Within HSE06, a two-dimensional structure of ilmenite-type SnTiO3 (1 ML) is found to have an E_vac − E_VBM of 6.1 eV. Within TM, the (1 0 0) surface plane of Cd3 Mg2 Te5 (space group C2, no. 5) (20.4 Å thick) is found to have an E_vac − E_VBM of 5.3 eV.